Computed values

Formula & Case & Functional & Remark & Shortest distance across the vacancy, Hf-Hf [Å] \\
\hline
V_O in a TaN(001)/m-HfO2(001)/TaN(001) stack & N = 7.5×10¹³ cm⁻², 1.9 Å from the electrode's outermost plane at interface 2, site with 2 Hf and 1 Ta bonds & DFT-r2SCAN & one site in one model; includes another atom's leaving its site & 3.19 \\